Calculated properties

We ran DD-PBE0 on HSE06 geometries on a P–C defect pair (P$_{Si}$–C$_{i}$) in 4H-SiC (space group P6$_{3}$mc, No. 186) (4H polytype, charge +1, spin 1, on the hexagonal site of Si, about Cs symmetry, nucleus: C with 4 Si at 1.84 to 1.90 Å, 3.67 Å from the atom with the most spin, mean of 2 alike) and found that its isotropic HFCC for ¹³C is 13.6 MHz, its dipolar ¹³C hyperfine coupling constant T (A∥ = a$_{iso}$ + 2T) is 1.70 MHz and its atomic spin population (Voronoi partitioning) is 0.033 electrons.